First-principles data

With DFT (LDA), we obtain for monoclinic Pb2Cd2SeTe3 (space group Pm, monoclinic) (remark: doubtful: it includes the strain energy of another functional's geometry) a formation energy of -0.29 eV/atom. Calculations on wolframite-type InVO4 (space group P2/c) (+3% biaxial strain in the (001) plane) with DFT (r2SCAN) yield a lowest optical phonon at the zone centre (negative if imaginary) of 79.30 cm⁻¹, a mean electronic relative permittivity of 6.059 and a long-wavelength refractive index (mean over directions) of 2.461. Calculations on monoclinic CH4 (space group C2/c, monoclinic) with HISS yield a calculated smallest direct gap of 10.20 eV. Calculations on tetragonal Cd2GeSe4 (space group I-42m, tetragonal) (+2.4% equibiaxial strain in (001)) with DFT (r2SCAN) yield a strain normal to the (001) plane of -3.302 %. With LDA+U, we obtain for monoclinic VF2Cl2 (space group P2/c, monoclinic) (at 4.5 GPa) a largest spin moment on one atom of 1.031 μB. With r²SCAN+rVV10, we obtain for inverse Heusler Mn2NiGa (space group F-43m, cubic) a density of states within about 0.2 eV of the Fermi level of 0.943 states/eV per atom, a mean Fermi velocity of 2.324 10⁵ m/s, a spin polarisation near the Fermi level of -68.71 % and a largest spin moment on one atom of 4.023 μB. With rSCAN, we obtain for TiIrRhIn (space group I-4m2) a formation energy of -0.73 eV/atom. With hybrid DFT (HSE06), we obtain for cubic Ga4P3N (space group Pm-3m, cubic) a formation energy of 0.28 eV/atom. With DFT (PBEsol), we obtain for tetragonal Nb-Pd-Zn compound NbPdZn2 (space group P4/mmm, tetragonal) (remark: doubtful: it relaxed to a cell whose proportions differ from the given one's by over 8%) a resistivity at 300 K of 13.5 μΩ cm. With PET-OMAD-S (machine-learned potential), we obtain for β-ZrSi (remark: without LO-TO splitting) a highest zone-center phonon of 393 cm-1. Calculations on RaMg2TeS2 (space group Immm) with hybrid DFT (HSE06) yield a calculated smallest direct gap of 2.244 eV. With DFT (PBEsol), we obtain for RbKPdBrCl3 (space group Pm) a transverse speed of sound in a polycrystal of 1.539 km/s and an elastic Debye temperature of 161.8 K. Calculations on monoclinic Sn2Bi2TeS4 (space group Cm, monoclinic) with DFT (r2SCAN) yield a mean distance from Te to its 4 nearest neighbours of 3.120 Å and a mean distance from S to its 4 nearest neighbours of 2.823 Å. Calculations on Zn2AsN3 (space group Cmc21) with DFT (LDA) yield an electron effective mass of 0.19 m_e. Calculations on Pb3SnSe2S2 (space group C2/m) with r²SCAN+rVV10 yield a formation energy of -0.64 eV/atom. Calculations on trigonal In6NP4As (space group P3m1, trigonal) (at 0.5 GPa) with DFT (r2SCAN) yield a volume of 24.3 Å³/atom. With DFT (PBEsol), we obtain for trigonal Mn-Ni-Ga compound MnNi3Ga2 (space group P-3m1, trigonal) (+1.5% biaxial strain parallel to (0001), zero out-of-plane strain) (remark: without LO-TO splitting) a highest zone-center phonon of 254 cm-1. Calculations on HfTiGe4 (space group Amm2) (-2.4% biaxial strain in the (001) plane) with DFT (r2SCAN) yield a calculated band gap of 0.00 eV. Calculations on CTe (space group P213) with vdW-DF3-opt2 (remark: doubtful) yield a density of states within about 0.2 eV of the Fermi level of 0.346 states/eV per atom. Calculations on monoclinic VP2 (vanadium phosphide) (space group C2/m, monoclinic) with DFT (PBEsol) yield an elastic Debye temperature of 733.8 K. With DFT (LDA), we obtain for tetragonal Ge2W (space group I4/mmm, tetragonal) a volume of 14.6 Å³/atom. With DFT (PBEsol), we obtain for Ni6GeAs (space group P4/mmm) a bulk modulus of 215 GPa. With hybrid DFT (HSE06), we obtain for LaY2CuO6 (space group Pm) (remark: doubtful: it includes the strain energy of another functional's geometry) an energy of mixing from La3CuO6 and Y3CuO6 in the P2/m structure of 28.77 meV/atom. With DFT (r2SCAN), we obtain for monoclinic Mg2HfTiN4 (magnesium hafnium titanium nitride) (space group P2/m, monoclinic) ([001] axis strained uniaxially by +1.5%) a volume of 10.6 Å³/atom. Calculations on hexagonal CaVB4 (calcium vanadium boride) (space group P6/mmm, hexagonal) (same cell size and shape as CaNbB4) with DFT (r2SCAN) yield a resistivity times mean free path, ρλ (along c) of 19.85 10⁻¹⁶ Ω m². With DFT (PBEsol), we obtain for rhombohedral AgCNS (space group R3m, rhombohedral) (+1.5% uniaxial deformation along [1-100], cell otherwise fixed) a lowest optical phonon at the zone centre (negative if imaginary) of 67.39 cm⁻¹, a mean electronic relative permittivity of 3.758 and a long-wavelength refractive index (mean over directions) of 1.938. With DFT (r2SCAN), we obtain for KHg2InSe4 (space group I222) a formation energy of -0.69 eV/atom. With DFT (r2SCAN), we obtain for orthorhombic CdHg2Zn2S5 (cadmium mercury zinc sulfide) (space group Imm2, orthorhombic) an electron effective mass of 0.12 m_e. Calculations on orthorhombic W3MoSe4Te4 (space group Pmm2, orthorhombic) with DFT (r2SCAN) yield a calculated smallest direct gap of 1.071 eV. Calculations on B19 TiAu (space group Pmma) (+1% biaxial strain in the (001) plane) with DFT (r2SCAN) yield a lowest optical phonon at the zone centre (negative if imaginary) of 70.74 cm⁻¹. With TM, we obtain for GaFeN8 (space group P-1) a density of states within about 0.4 eV of the Fermi level of 0.217 states/eV per atom. With HSE12s, we obtain for rhombohedral Li2AgBiBr6 (lithium silver bismuth bromide) (space group R3, rhombohedral) a calculated smallest direct gap of 4.019 eV.